DFT results

Formula  System  Functional  Remark  Result
amorphous In-Zn-O with In:Zn = 2:1  O atom (bonded to 1 In and 3 Zn; 2.70 Å from the defect) at an O vacancy (charge 0; the missing O was bonded to 1 In and 2 Zn; nearest metals Zn at 1.7 Å, In at 1.8 Å, Zn at 2.4 Å, In at 3.5 Å and In at 3.5 Å)  r²SCAN  not checked against measurements; a learned potential made the glass; includes a lasting rearrangement of the glass; with the core hole its sign may differ  initial-state O 1s binding-energy shift (relative to its element's mean in the defect-free film) 0.00 eV; initial-state O 1s binding-energy shift (relative to the same atom without the defect) 0.30 eV
Sc-doped, O-deficient Pca2_1 ZrO2 with Sc on 6.25% of cation sites and O vacancies on 1.56% (charge-compensating) plus 3.12% (uncompensated) of the O sites  stress-free boundary conditions, one quasirandom Zr30Sc2O61 simulation cell, whole-cell polarization switching that swaps polar and spacer layers  GGA-PBEsol  not checked against measurements  energy of the reversed state relative to the start, with the dopants left in place 17.0 meV per formula unit; spontaneous polarization (half the charge switched along c) 53.6 μC/cm²